formula	space group	theory	K0 [GPa]
ZnFe2CrN	P4/mmm, #123	SevenNet-0 (machine-learned potential)	211
Ir3Si4	R-3m, #166	MACE-MPA-0 (machine-learned potential)	200
PdIr3Sc2Si4	P-4m2, #115	PBEsol	187
PdGe2	Cmce, #64	PET-OMat-S (machine-learned potential)	105